{"formula": "Cs2KRhF6", "sg": "Fm-3m", "case": "(110) surface, 9.6 Å film", "xc": "HSE06", "mean distance to the nearest neighbour [Å]": 2.240, "distance between the film's outermost nuclei [Å]": 8.979, "shortest distance between two atoms [Å]": 1.952}
{"formula": "rhombohedral Al2Ga6P5Sb3", "sg": "R3m", "xc": "optPBE-vdW", "formation energy [eV/atom]": -0.28}
{"formula": "rhombohedral AcNaTe2", "sg": "R-3m", "case": "neutral Ac self-interstitial (Ac_i), 28 atoms per supercell, pure elements as reference", "xc": "SCAN+rVV10", "remark": "doubtful: it includes the strain energy of another functional's geometry", "formation energy [eV]": 0.84}
{"formula": "orthorhombic Fe4Mn", "sg": "Fmmm", "case": "(010) facet, slab thickness = 5.9 Å", "xc": "AM05", "remark": "doubtful: it includes the strain energy of another functional's geometry", "surface energy [J/m2]": 3.30}